DFT results

At the LDA level, ordered Cs0.5Rb1.5Se3 (Cm, no. 8) shows a hole mass (harmonic mean over directions) of 1.376 m_e.
According to rSCAN, ordered Mg0.75Zn0.25O (Imm2, no. 44) (uniaxial strain ∥ [100]: +2%, transverse dimensions constant) has a hole mass (harmonic mean over directions) of 1.972 m_e.
At the PBE level, SrTiO3 (P4mm) (remark: doubtful) shows a hole mass (harmonic mean over directions) of 1.168 m_e.
According to r2SCAN+D3(BJ), RuO4 (ruthenium tetraoxide) (C2/c, no. 15) (under an applied pressure of 4 GPa) has a hole mass (harmonic mean over directions) of 1.705 m_e.
According to PBEsol, ZnCdSSe (Pm, no. 6) (uniaxially strained by -2% along [010]) has a hole mass (harmonic mean over directions) of 0.230 m_e.
According to revPBE, Ba2TiSnO6 (Pmm2, no. 25) (under an applied pressure of 9 GPa) (remark: doubtful) has a hole mass (harmonic mean over directions) of 1.099 m_e.
At the PBE level, calcite CaCO3 (R-3c) (+1.6% biaxial strain in the (0001) plane, other dimensions held) shows a hole mass (harmonic mean over directions) of 2.574 m_e.
At the r²SCAN level, SiGe5N8 (Pm) (+3% biaxial strain in the (001) plane) (remark: doubtful) shows a hole mass (harmonic mean over directions) of 1.343 m_e and an energy relative to the unstrained cell of 24.57 meV/atom.